DFT results

According to r2SCAN, Fe5Ge (P-3m1, trigonal) has an elongation of the Wulff shape of 1, an ECS flatness of 1.043, a Wulff-shape surface energy Σγ_hkl A_hkl/ΣA_hkl of 2.10 J/m^2, a formation energy at a particle size of 5 nm of 0.140 eV/atom and a sphericity (Wulff construction) of 0.97.
According to r2SCAN+rVV10, AgCd2Y (Cmcm, orthorhombic) has a total magnetic moment per atom of 0.00 μ_B/atom.
At the r2SCAN level, Dy2Ho2Ir3 (I2_13, cubic) shows a cell volume per atom of 21.9 Å³ per atom.
According to r2SCAN, the (112) face of LuPt2Si2 (I4/mmm, tetragonal) has a vacuum work function of 4.53 eV.
At the r2SCAN level, Y4Zn3In (R-3m) shows a shear elastic modulus of 37 GPa and a Young's modulus of elasticity of 92 GPa.
At the HSE06 level, N5Sc4Ta (I4/m, tetragonal) shows a computed bandgap of 0.00 eV.
According to r2SCAN+rVV10, ClCrS (Pmmn, orthorhombic) has a D_calc of 3.32 g cm⁻³, a formation energy with respect to competing phases of 0 meV atom⁻¹ and a cohesive energy (E_coh) of 4.01 eV/atom.
According to r2SCAN+DMFT at 600 K, Ca4O19Ru6 (I23, cubic) (double counting: following, kelvin: 600) has a magnetic-ion PDOS normalized to the total DOS at the poorer DMFT gap edge (0 when the gap is absent or determined by a wide band) of 0.00 %.
According to RPBE, the (103) face of CaGe2Ni2 (I4/mmm, tetragonal) has an E_ads of OH (RPBE) of -0.77 eV, a RPBE-calculated chlorine adsorption energy ΔE_Cl* of -1.51 eV and a ΔE(*Cl) − ΔE(*OH) (GGA-RPBE) of -0.741 eV.
At the r2SCAN level, MnNa2Se2 (Ibam, orthorhombic) shows a total magnetic moment per atom of 0.00 μ_B/atom.
According to vdW-DF3-opt2, the (130) surface of YAlC (Cmcm) has an E_surf of 1.50 J/m^2.
At the r2SCAN+U level, Co3Fe8O16Zn (P1, triclinic) shows an E_form of -1.62 eV/atom.